Calculated properties

formula; symmetry; case; theory; remark; isotropic ¹³C hyperfine coupling a [MHz]; axial ¹³C hyperfine coupling b (A∥ = a + 2b) [MHz]
4H-SiC; P63mc; Cl on C's site next to P on Si's site, 4H polytype, charge -1, spin 1/2, on the hexagonal site of C and the quasi-cubic site of Si, about C1 symmetry, nucleus: C with 4 Si at 1.84 to 1.89 Å, 1.84 Å from the atom with the most spin; HSE06; rough, as it's sensitive to the k-mesh; 22.1; 2.82